Computed values

1. Ru_4 cluster on monolayer MoTe2, putative global minimum, unreacted with the surface: GGA-PBEsol (remark: the same calculation in r2SCAN+rVV10 missed its lab check; an atom lies within the surface; includes the cost of raising sunken adatoms to the surface; rests on an intact structure that is metastable against reacting with the surface) Eb/n relative to isolated adatoms (positive = attractive) -0.16 eV, single-atom removal energy, referenced to an isolated adatom on the surface 1.31 eV
2. OsAl intermetallic in Pm-3m, cubic, I at a vacancy trap on the Al sublattice: PBEsol on rescaled r2SCAN geometries (remark: not checked against measurements; the lowest interstitial has a host atom off its site, which may take a high barrier to reach; the small cell strains the interstitial, raising its energy; the lone vacancy reconstructs, with one Os atom moved from its own site to a site of Al) base-10 logarithm of the number of vacancies per host atom needed to bind half of the iodine atoms at 100 °C -115.4, base-10 logarithm of the number of vacancies per host atom needed to bind half of the iodine atoms at 400 °C -63.2, base-10 logarithm of the number of vacancies per host atom needed to bind half of the iodine atoms at 800 °C -39.0